DFT results

Q: What does HSE06 with spin–orbit coupling give for conduction electrons in fergusonite lutetium niobate?
A: The maximum PF/τ at 300 K is 21 ×10¹⁰ W/(m K² s), the maximum PF/τ at 600 K is 39 ×10¹⁰ W/(m K² s) and the maximum PF/τ at 900 K is 42 ×10¹⁰ W/(m K² s).